First-principles data

| Compound | Symmetry | Case | Method | Static dielectric constant |
|---|---|---|---|---|
| Al₅C₃N | P6₃mc, #186 | (0001) in-plane biaxial strain of +2% | PBEsol | 16.5 |